DFT results

1. BaSrSbCl (R3m, rhombohedral): r2SCAN density 4.220 g/cm³, mean distance to the nearest neighbour 3.322 Å, lattice constant a 4.885 Å, lattice constant c 21.83 Å, mean distance from the Sb site to its 6 nearest neighbours 3.325 Å
2. InHfSb (P4/nmm): r2SCAN density 9.519 g/cm³, mean distance to the nearest neighbour 2.946 Å, lattice constant a 4.534 Å, lattice constant c 7.043 Å, mean distance from the In site to its 9 nearest neighbours 3.124 Å